Calculated properties

formula & symmetry & theory & elastic constant C$_{13}$ [GPa] & elastic constant C$_{33}$ [GPa] & elastic constant C$_{44}$ [GPa] & Poisson's ratio (Hill) & longitudinal sound velocity v$_l$ (polycrystalline) [km/s] & transverse elastic wave velocity in the polycrystal [km/s] \\
\hline
LaPtCu2 & R3m & DFT-PBEsol & 65.68 & 145.3 & 26.29 & 0.342 & 3.755 & 1.840 \\